First-principles data

We ran r²SCAN+rVV10 with HSE06 band edges on an In(001) contact on AlP(110) (remark: this method failed a lab check: a barrier's change between two metals on one substrate) and found that its n-type barrier height is 0.82 eV and its p-type barrier height is 1.45 eV.
When a TiSi(001) contact on Cu3AsS4(010) is calculated with r²SCAN+rVV10 with HSE06 band edges (remark: this method failed a lab check: a barrier's change between two metals on one substrate), the n-type barrier height is 0.47 eV and the p-type barrier height is 0.50 eV.
When a KPrO2(10-14)/SnTe(110) stack is calculated with r²SCAN+rVV10, the interface separation energy is 0.55 J/m^2, the shortest interatomic distance across the interface is 2.05 Å and the interface dipole (ID) is -1.84 eV.
We ran HSE06 with spin–orbit coupling on Si0.53125Ge0.46875/Si0.3125Ge0.6875 on Ge(001) and found that its conduction band lineup (Si0.3125Ge0.6875 measured from Si0.53125Ge0.46875) is 0.221 eV, its valence band lineup (Si0.53125Ge0.46875 measured from Si0.3125Ge0.6875) is -0.114 eV, its theoretical E_g(Si0.53125Ge0.46875) is 0.646 eV and its theoretical E_g(Si0.3125Ge0.6875) is 0.753 eV.
We ran r²SCAN with hybrid band edges on amorphous BeTiO3 on GaN (remark: a learned potential made the glass) and found that its hole injection barrier is 1.137 eV.
We ran r²SCAN with HSE06 band edges on a Tl/Ga2AsSb(001) Schottky junction (remark: this method failed a lab check: a barrier's change between two contacts on one III–V crystal; this method failed a lab check: a barrier's change between two nitrides or other such compounds on Si or Ge) and found that its n-type barrier height is 0.29 eV and its p-type barrier height is 0.12 eV.
We ran r²SCAN+rVV10 with HSE06 band edges on Pmc21 InGaN2(110) [wurtzite (10-10)] on P-1 HfZrO4(101) [baddeleyite (-101)] and found that its valence band lineup (InGaN2 measured from HfZrO4) is 1.41 eV and its conduction band lineup (InGaN2 measured from HfZrO4) is -2.37 eV.
We ran r²SCAN+rVV10 on a Te3SeO8(001)/AlInAs2(100) [zincblende (110)] stack and found that its interface separation energy is 0.54 J/m^2, its shortest interatomic distance across the interface is 1.78 Å and its interface dipole (ID) is -0.50 eV.